First-principles data

- GeS2 (P42/nmc): PBE+D3(BJ) ΔE_f -0.40 eV/atom; vs experiment: GeS2 (phase not stated): formation enthalpy -125.4 kJ/mol, or -0.4332 eV/atom (298 K)